Task: estimate the HSE06 on r²SCAN geometries result for an O atom (neighbours Ga at 1.85 Å (which has 4 O), Ga at 1.85 Å (3 O), In at 2.25 Å (6 O), In at 2.47 Å (6 O); 2.79 Å from the defect) at an O vacancy holding two H (charge 0; as two H on metals; the missing O was bonded to 2 Ga and 1 Zn; nearest metals Ga at 1.9 Å, Zn at 2.1 Å, Ga at 2.2 Å, In at 3.4 Å and Ga at 3.7 Å) in InGaZnO4 in a low-density amorphous state at 5.24 g/cm³ (remark: such values missed their lab check; a learned potential made the glass).
Answer: nuclear quadrupole coupling constant C_Q of ¹⁷O -1.91 MHz and EFG asymmetry parameter η 0.44